When Pd6Ag5Zn (space group P4/mmm) (spin-orbit: if heavy) is calculated with r2SCAN meta-GGA, the ρ(300 K) for 8 nm × 8 nm wire (r2SCAN, SOC-corrected where applicable) is 13.9 micro-ohm cm.